Calculated properties

At the r2SCAN+rVV10 shifted to the HSE06 gap level, C16H19OP (No. 7) shows a refractive index extrapolated to infinite wavelength of 1.74, an electronic dielectric constant of 3.01, a n at 589 nm of 1.77, an optical anisotropy Δn in the long-wavelength limit of 0.110, a birefringence value (Δn) at λ = 589 nm of 0.121 and an Abbe number of 27.
At the r2SCAN+U shifted to the HSE06 gap level, LiZnNiF6 (P42nm) shows a direct optical absorption onset E_onset at 1 μm⁻¹ of 2.78 eV, a calculated onset–gap separation (E_onset − E_gap) of 0.16 eV, a direct optical absorption onset E_onset at 10 μm⁻¹ of 2.98 eV, a direct-transition absorption coefficient α(589 nm) of 0.00 per μm and a photovoltaic efficiency limit of a 0.5 μm film from direct optical transitions of 6.9 %.
At the r2SCAN meta-GGA level, BaZn2(BO3)2 (No. 19) shows an average electron effective mass of 0.48 m₀.
At the r2SCAN+U level, CsFeCr2O8 (No. 147) shows a largest sphere-integrated spin magnetic moment of 4.00 μ_B.
According to r2SCAN+rVV10, La2PS (No. 123) has a minimum lanthanum–phosphorus bond distance d_min of 2.97 angstrom and a minimum lanthanum–sulfur bond distance d_min of 2.97 angstrom.
At the r2SCAN meta-GGA level, Ba2CuAu6Bi (No. 12) shows an EFG Vzz (Ba) of 2.57 ×10²¹ V/m², a (Vxx − Vyy)/Vzz at the Ba site of 0.74, a magnitude of CQ(Ba) of 14.7 MHz, a highest NQR transition frequency for Ba of 7.99 MHz, an EFG Vzz (Cu) of -3.82 ×10²¹ V/m² and a (Vxx − Vyy)/Vzz at the Cu site of 0.19.
At the r2SCAN meta-GGA level, D024 ZrPd3 shows a real part of the relative permittivity at 633 nm of 27 and an Im(ε) at 633 nm of 31.
At the r2SCAN meta-GGA level, Ni5Rh4 (No. 139) shows a Ni 3d projected DOS at the Fermi level (states/eV per Ni atom) of 0.78 and a Rh 4d projected DOS at the Fermi level (states/eV per Rh atom) of 0.91.
According to HSE06 hybrid DFT, Pb2TiO(AsO4)2 (No. 14) has a calculated smallest direct gap of 3.93 eV, a calculated fundamental gap including spin–orbit effects of 3.88 eV and a calculated direct gap Eg,dir with spin-orbit coupling included of 3.90 eV.
At the r2SCAN meta-GGA level, Y2FeRh4B4 (No. 69) shows an imaginary part of the dielectric constant due to interband transitions at 3 eV of 12 and an imaginary part of the dielectric constant due to interband transitions at 5 eV of 8.7.
According to r2SCAN meta-GGA, Sr2Ni4Ga3Sn (No. 115) has an average Bader volume per Sr atom of 17.8 Å³, an average Bader volume per Ni atom of 17.5 Å³, an average Bader volume per Ga atom of 18.4 Å³ and an average Bader volume per Sn atom of 22.9 Å³.
At the r2SCAN+U level, CuFeAlO4 (No. 91) shows a formation energy of -1.98 eV per atom.